Calculated properties

Q: What does PBEsol on r²SCAN+rVV10 geometries give for anatase TiO2 with 2 Mg for Ti and 4 Sb for Ti in 12 formula units (lowest arrangement found, stress-free, space group P-1, the ideal anatase cell's axes a ≤ b) (remark: this method missed its lab check)?
A: The optical dielectric constant along the a axis is 4.86, the ε_∞ (E ∥ b) is 4.94 and the optical-frequency dielectric constant for E ∥ c is 4.85.

Q: What does RPBE give for Mo2C (dimolybdenum carbide) in Pbcn (ζ-Fe2N-type structure, axes a < c < b, in shear on (100) along [001], other stresses relaxed) (remark: not checked against measurements)?
A: The engineering shear strain at peak shear stress is 17.5 %.

Q: What does hybrid DFT (HSE06) give for the (Ga(Al)–Ga(Al)) defect complex in alpha-alumina in R-3c (charge +1, spin 1/2, about C1 symmetry, nucleus: O with 4 Al at 1.89 to 2.08 Å, 2.42 Å from the atom with the most spin)?
A: The isotropic hyperfine interaction with the oxygen-17 nucleus is -30.9 MHz, the anisotropic ¹⁷O hyperfine coupling constant b (A∥ = a + 2b) is -40.9 MHz, the ¹⁷O nuclear quadrupole coupling e²Qq/h is -2.53 MHz, the EFG asymmetry parameter η is 0.50, the Voronoi atomic spin population ρ is 0.241 electrons and the s-projected spin magnetization within the atom's PAW sphere is 0.006 electrons.

Q: What does DFT (LDA) give for an α-In2Se3-type monolayer of In2SSe2 (S-In-Se-In-Se from the bottom) (the polar form is the one with its fourfold metal below, in a form with the polarity reversed, on its own relaxed lattice) (remark: not checked against measurements)?
A: The energy measured from that of the polar configuration is 6.53 meV per 5-atom cell.

Q: What does G0W0@ωB97X-D3(BJ)//ωB97X-D3(BJ) give for gaseous WSCl3 (name: trichlorosulfidotungsten) (remark: not checked against measurements)?
A: The electron binding energy of occupied level 13, numbered downward from the highest with degenerate levels taken together is 25.1 eV and the electron binding energy of occupied level 14, numbered downward from the highest with degenerate levels taken together is 25.6 eV.

Q: What does r²SCAN+rVV10 give for Cs adatom on free-standing single-layer 1H-MoS2 containing three empty S columns about one ring (remark: not checked against measurements)?
A: The ΔE‡ for passage through the sheet, relative to the landing site is 6.09 eV.

Task: estimate the transition-state theory with Eckart tunneling on ωB97M-V//ωB97X-D3(BJ) (ωB97X-V for some structures) result for the bimolecular gas-phase exchange WH2(O)Cl2 + SiH4 → WH3(O)Cl + SiH3Cl (remark: not checked against measurements).
Answer: log10 of the per-collision reaction probability at 100 °C in the high-pressure limit -14.9, log10 of the per-collision reaction probability at 200 °C in the high-pressure limit -12.7, log10 of the per-collision reaction probability at 300 °C in the high-pressure limit -11.2 and log10 of the per-collision reaction probability at 400 °C in the high-pressure limit -10.2

Q: What does hybrid DFT (HSE06) give for the (S(As)–V(As)) defect complex in GaAs (gallium arsenide) (net spin 0 μB at charge +2 and 1 μB at charge +1) (remark: one charge is never the lowest (negative U); the pair isn't bound at some charges; one vibration describes it poorly; such values missed their lab check)?
A: The S (q = +2, from the q = +1 geometry) is 50, the effective phonon frequency ħΩ for charge state +2 in the +2/+1 configuration coordinate diagram is 12 meV, the S (q = +1, from the q = +2 geometry) is 34 and the effective phonon frequency ħΩ for charge state +1 in the +2/+1 configuration coordinate diagram is 15 meV.

Task: estimate the rev-vdW-DF2 result for subsurface interstitial S under the stepped Ru(10-15) surface (1.0 S atoms/nm², most stable site 2.15 to 4.3 Å deep) (remark: a host atom moved far off its site; metastable, as a structure with a displaced host atom lies over 1 eV lower).
Answer: perpendicular height of sulfur measured from the outermost atoms of the clean surface -4.66 Å, distance from the sulfur atom to its nearest ruthenium neighbor 2.12 Å and atoms-in-molecules (AIM) charge of sulfur -0.42 e

Task: estimate the RPBE on rescaled r²SCAN geometries result for Br(i) in Cu (copper) in Fm-3m (most stable site, Br taken from HBr with release of H2) (remark: not checked against measurements; the small cell strains the interstitial, raising its energy).
Answer: heat of solution without zero-point correction 5.55 eV and dissolution energy with r2SCAN zero-point correction 5.57 eV

Task: estimate the LAK on r²SCAN geometries result for an H atom (neighbours Ga at 1.74 Å (which has 4 O), Zn at 1.74 Å (3 O); nearest O at 2.52 and 2.54 Å) at an O vacancy holding one H (charge 0; as H on metal; the missing O was bonded to 2 Ga and 2 Zn; nearest metals Zn at 1.8 Å, Ga at 1.9 Å, Ga at 2.0 Å, Zn at 2.2 Å and Ga at 3.3 Å) in amorphous Ga-Zn oxide (Ga:Zn = 5:1) (remark: a learned potential made the glass; it may ionize in a larger cell; this form is never the stable one in HSE06).
Answer: s-projected atomic spin population (PAW sphere) 0.026 electrons

Q: What does HISS give for an O vacancy with added F near the interface of amorphous Al2O3 on SnO(001) (2.7 Å into the SnO from interface 1) (remark: one site in one model; its depth differs with its charge; not checked against measurements)?
A: The binding energy with respect to atomic F (positive = exothermic binding), q = 0 → 0 is 4.52 eV.

Task: estimate the ωB97M-V/C-PCM//B3LYP-D4 result for Si–F bond cleavage in Si(OH)3-F by OH⁻ in aqueous solution (4 further explicit waters, etchant at 1 mol/L, associative path) (remark: this method missed its lab check).
Answer: largest free energy barrier at 25 °C measured from the reactants or any preceding minimum 40.6 kJ/mol and lg(k/s⁻¹) per bond from Eyring theory at 25 °C and c(etchant) = 1 mol/L 5.7

Task: estimate the hybrid DFT (HSE06) result for an added O atom (bonded to 1 As at 1.79 Å and 1 In at 2.08 Å with an angle of 125°; 1.5 Å into the In0.5Ga0.5As from the interface) at an As dangling bond (backed by one As, one Ga and one In) with O in place of the As (charge 0; 1.5 Å into the In0.5Ga0.5As from the interface) in a stack of Al2O3 on the As-terminated In0.5Ga0.5As(001) surface (remark: one small model of the interface; the alloy is an ordered stand-in).
Answer: oxygen partial atomic charge (IAO scheme, ground state) -0.84 e

Task: estimate the LAK on r²SCAN geometries result for an O atom (bonded to 3 In and 1 Zn; 2.88 Å from the defect) at an O vacancy (charge 0; the missing O was bonded to 1 In, 1 Ga and 1 Zn; nearest metals Ga at 1.4 Å, Zn at 1.6 Å, In at 2.1 Å, Zn at 3.3 Å and Zn at 3.4 Å) in a-In–Ga–Zn–O with cation ratio In:Ga:Zn = 5:1:3 (remark: such values missed their lab check; a learned potential made the glass).
Answer: oxygen-17 quadrupolar coupling C_Q 1.91 MHz

Q: What does DD-r²SCAN give for F(Te) in CdTe (cadmium telluride) (in its lowest form at each charge) (remark: not checked against measurements)?
A: The defect relaxation volume in charge state +1 at E_F = E_VBM is 4.9 Å³, the relaxation volume ΔV_rel of the +1 charge state, Fermi energy at the conduction band edge is 18.3 Å³, the minimum dE_f/dε over defect orientations for biaxial tensile strain in the (001) plane, q = +1, E_F at the VBM is -21 meV/%, the biaxial strain coefficient of the defect formation energy ((001) plane, tensile positive), highest value over all orientations, charge state +1, Fermi energy at the valence-band edge is 17 meV/%, the minimum ∂E_form/∂ε over orientations, uniaxial tension along [110] with lateral relaxation, charge state +1, Fermi level at E_v is -16 meV/% and the maximum strain derivative of the defect formation energy over orientations, uniaxial tension along [110], charge state +1, Fermi level at the VBM is 33 meV/%.